Calculated properties

r2SCAN+rVV10 predicts that tetragonal CsTi₂Bi₂O in P4/mmm (remark: the magnetic order is undecided) has a magnetic moment of 0.00 μB/atom.

DFT (r2SCAN) gives tetragonal Be₄ThN₄ in P4₂/mmc an average volume per atom of 9.6 A^3/atom.

DFT (r2SCAN) gives a (100) slab of cubic ThHf₅N₈ in P4₃32 a valence band maximum below the vacuum level of 4.17 eV.

DFT (r2SCAN) predicts that monoclinic SnNbO₄ in Cm has a magnetic moment of 0.00 μB/atom.

DFT (r2SCAN) predicts that Ag2S in P212121 has a formation energy per atom of -0.10 eV atom⁻¹. In the lab, Ag2S (α orthorhombic, P21/c) shows a formation enthalpy of -32.59 kJ/mol, or -0.1126 eV/atom (298.15 K).

hybrid DFT (HSE06) gives a neutral vacant selenium site (Va_Se) in monoclinic Ca₃AgAlAs₂Se₂ in P2/m (Se-rich limit) an E_form of 4.84 eV.

DFT (r2SCAN) gives monoclinic W₃Al₂Si₄ in C2 an average volume per atom of 13.9 A^3/atom.

DFT (r2SCAN) gives a (001) slab of tetragonal Ti₂IrPd₂ in I4/mmm an E_vac − EF of 4.72 eV.

DFT (r2SCAN) predicts that hydrogen in an interstitial position (Hᵢ) in orthorhombic CrB in Pnma (remark: in a cell of 32 atoms) has a single-atom hydrogen binding energy in the host of -0.92 eV and a volume change on inserting one H atom of 2.8 Å^3.

DFT (r2SCAN) predicts that tetragonal Cs₂Cd₂AsTeCl in I4mm has an average volume per atom of 34.6 A^3/atom.

an estimate of Ce³⁺'s light (r2SCAN+U ΔSCF and a learned potential's force constants, scaled to measurement) gives cubic Ba₃B₂N₄ in Pm-3m an estimated Ce³⁺ 5d–4f photoluminescence (PL) energy of 2.33 eV.

DFT (r2SCAN) gives a (112) slab of tetragonal MnSb₂O₆ in P4₂/mnm a γ_surf of 0.94 J m⁻².